DFT results

## Ga4Zr2SnO12 (C2/m)
r²SCAN results
volumetric mass density: 5.58 g/cm³
E_compound − E_competing phases: 48 meV/atom
cohesion energy: 5.69 eV atom⁻¹

## Ru2Ir2B3 (R3m)
r²SCAN results
volumetric mass density: 13.52 g/cm³
E_compound − E_competing phases: 40 meV/atom
cohesion energy: 6.75 eV atom⁻¹
DOS at EF: 0.48 per eV per atom

## AgHg (P-3m1)
r²SCAN results
volumetric mass density: 12.32 g/cm³
E_compound − E_competing phases: 62 meV/atom
cohesion energy: 1.60 eV atom⁻¹
DOS at EF: 0.23 per eV per atom

## CuRh2 (P-3m1, trigonal)
PBEsol results
volumetric mass density: 11.54 g/cm³
DOS at EF: 1.08 per eV per atom

## Ruddlesden–Popper PbCs2Br4
r²SCAN results
volumetric mass density: 4.14 g/cm³

## CdPd2La2 (P4/mbm, tetragonal)
r2SCAN+rVV10 results
volumetric mass density: 8.24 g/cm³
E_compound − E_competing phases: -20 meV/atom
cohesion energy: 4.51 eV atom⁻¹
DOS at EF: 0.60 per eV per atom

## Na2CdSiO4 (Pc)
r²SCAN results
volumetric mass density: 3.79 g/cm³
E_compound − E_competing phases: 6 meV/atom
cohesion energy: 4.63 eV atom⁻¹

## Pb7CuI16 (C2/m)
rev-vdW-DF2 results
volumetric mass density: 5.96 g/cm³
E_compound − E_competing phases: 29 meV/atom